Crystal; Symmetry; Functional; Remark; Result
LaHfSbO6; P312, no. 149; GGA-PBEsol; -; "frequency of the lowest Γ-point optical mode (negative values denote imaginary frequencies) 95.85 cm-1; ε_∞ (isotropic average) 4.131; polarization-averaged long-wavelength refractive index 2.033; refractive index difference n_e − n_o -0.136"
ZrAg2In intermetallic; P4mm, no. 99; GGA-PBEsol; -; frequency of the lowest Γ-point optical mode (negative values denote imaginary frequencies) 95.71 cm-1
Ca3Ag2Zn intermetallic; P4/mmm, no. 123; MACE-MPA-0 (machine-learned potential); -; frequency of the lowest Γ-point optical mode (negative values denote imaginary frequencies) 56.89 cm-1
Sc6CN2; C2/m, no. 12; PET-OMAD-S (machine-learned potential); -; frequency of the lowest Γ-point optical mode (negative values denote imaginary frequencies) 162.8 cm-1
magnesium silver titanium sulfide MgAg2TiS4; I-4, no. 82; GGA-PBEsol; -; frequency of the lowest Γ-point optical mode (negative values denote imaginary frequencies) 31.21 cm-1
V6Mo2Mn intermetallic; C2/m, no. 12; MACE-MPA-0 (machine-learned potential); -; frequency of the lowest Γ-point optical mode (negative values denote imaginary frequencies) 145.3 cm-1
BaPtGa3; I4mm; PET-MAD-S 1.6 (machine-learned potential); -; frequency of the lowest Γ-point optical mode (negative values denote imaginary frequencies) 76.92 cm-1
MgScRhPd intermetallic; F-43m, no. 216; GGA-PBEsol; -; frequency of the lowest Γ-point optical mode (negative values denote imaginary frequencies) 140.2 cm-1
TaCoNi intermetallic; I4mm, no. 107; EAM (force field); doubtful: it relaxed to a cell whose proportions differ from the given one's by over 8%; frequency of the lowest Γ-point optical mode (negative values denote imaginary frequencies) 172.1 cm-1
CoS2Cl2; C2/m; MACE-MPA-0 (machine-learned potential); -; frequency of the lowest Γ-point optical mode (negative values denote imaginary frequencies) 30.80 cm-1
zinc indium tin antimonide ZnIn2SnSb4; I-42m, no. 121; PET-MAD-S 1.6 (machine-learned potential); -; frequency of the lowest Γ-point optical mode (negative values denote imaginary frequencies) 48.96 cm-1
LaAgInGa intermetallic; F-43m, no. 216; GGA-PBEsol; -; frequency of the lowest Γ-point optical mode (negative values denote imaginary frequencies) 95.26 cm-1
DyAu2Al2 intermetallic; P4/nmm, no. 129; PET-OMat-S (machine-learned potential); -; frequency of the lowest Γ-point optical mode (negative values denote imaginary frequencies) 46.29 cm-1
Hf2CrSi2; P4/mbm; GGA-PBEsol; -; frequency of the lowest Γ-point optical mode (negative values denote imaginary frequencies) 42.94 cm-1
InGa2B2Sb5; R3m, no. 160; MACE-MPA-0 (machine-learned potential); -; frequency of the lowest Γ-point optical mode (negative values denote imaginary frequencies) 30.43 cm-1
zirconium iridium arsenide ZrIrAs; P-6m2, no. 187; GGA-PBEsol; -; frequency of the lowest Γ-point optical mode (negative values denote imaginary frequencies) 92.86 cm-1
calcium copper fluoride Ca2CuF8; C2/m, no. 12; GGA-PBEsol; -; frequency of the lowest Γ-point optical mode (negative values denote imaginary frequencies) 43.36 cm-1
PtPdIn intermetallic; C2/m, no. 12; PET-OMat-S (machine-learned potential); -; frequency of the lowest Γ-point optical mode (negative values denote imaginary frequencies) 62.03 cm-1
Ru6Pt intermetallic; R-3m, no. 166; GGA-PBEsol; -; frequency of the lowest Γ-point optical mode (negative values denote imaginary frequencies) 67.35 cm-1
Bi2O2BrI; P4mm, no. 99; rVV10; -; frequency of the lowest Γ-point optical mode (negative values denote imaginary frequencies) 50.12 cm-1
TaAu4 intermetallic; I4/mmm, no. 139; EAM (force field); doubtful: it relaxed to a cell whose proportions differ from the given one's by over 8%; frequency of the lowest Γ-point optical mode (negative values denote imaginary frequencies) 36.98 cm-1
Mg2Y intermetallic; I41/amd, no. 141; GGA-PBEsol; -; frequency of the lowest Γ-point optical mode (negative values denote imaginary frequencies) 71.94 cm-1
titanium vanadium nitride Ti4VN4; I4/m, no. 87; SevenNet-l3i5 (machine-learned potential); -; frequency of the lowest Γ-point optical mode (negative values denote imaginary frequencies) 196.6 cm-1
tantalum titanium carbide Ta2Ti3C5; Immm, no. 71; PET-OMat-S (machine-learned potential); -; frequency of the lowest Γ-point optical mode (negative values denote imaginary frequencies) 103.8 cm-1